First-principles data

## amorphous InGaZnO4, O atom (bonded to 3 In and 1 Zn; 2.69 Å from the defect) at an O vacancy holding one H (charge +1; as H on metal; the missing O was bonded to 2 In and 1 Zn; nearest metals In at 2.1 Å, In at 2.1 Å, Zn at 2.3 Å, Ga at 2.9 Å and Zn at 3.1 Å)
HSE06 on r²SCAN geometries results
remark: such values missed their lab check; a learned potential made the glass; the structure isn't a minimum in HSE06
oxygen-17 quadrupolar coupling C_Q: -3.02 MHz

## amorphous In-Ga-Zn oxide (In:Ga:Zn = 1:3:6), O atom (bonded to 3 Zn; 2.74 Å from the defect) at an O vacancy holding one H (charge -1; as H on metal; the missing O was bonded to 1 Ga and 3 Zn; nearest metals Ga at 1.7 Å, Zn at 2.0 Å, Zn at 2.7 Å, Zn at 3.1 Å and Zn at 3.2 Å)
r2SCAN meta-GGA results
remark: such values missed their lab check; a learned potential made the glass; it may ionize in a larger cell; metals trap two of the electrons, and in HSE06 such forms are almost never as stable as charge +1
oxygen-17 quadrupolar coupling C_Q: 3.56 MHz
EFG asymmetry parameter η: 0.64